Calculated properties

Ge5C3 (P-43m, No. 215) by WC (remark: doubtful: it includes the strain energy of another functional's geometry) -> alloy formation energy referenced to the Fd-3m phases of carbon and germanium 605.8 meV per atom
zinc blende GeC by rSCAN -> alloy formation energy referenced to the Fd-3m phases of carbon and germanium 319.5 meV per atom